Calculated properties

La5N6Ni2Sr (space group P4mm) (double counting: fixed, bands: pbesol, kelvin: 600) was studied in PBEsol+DMFT at 600 K with a fixed double counting, paramagnetic, where its PM-state E_gap (DMFT) equals 0.0 eV, its mass renormalisation factor within DMFT equals 2.18, its linear specific-heat coefficient γ (DMFT, per f.u.) equals 53.7 mJ/(mol K²), its largest dynamically screened local magnetic moment along a single axis in the paramagnetic phase (DMFT) equals 0.50 Bohr magnetons and its maximum DMFT instantaneous local moment √⟨m_z²⟩ equals 1.10 Bohr magnetons. Bi4Cr2Sn (space group P4/mbm) was studied in r²SCAN+rVV10, where its E_form equals 0.14 eV per atom. Al2IrO5 (space group Cmcm) was studied in r²SCAN, where its max. atomic moment equals 0.18 Bohr magnetons, its saturation magnetisation μ_0M_s equals 0.00 T and its magnetic energy difference ΔE = E_other − EFM (lowest-energy other order) equals -12 meV per magnetic atom. Within r²SCAN, BO4SrY (space group Amm2) is found to have a net magnetic moment μ of 0.00 μ_B/atom.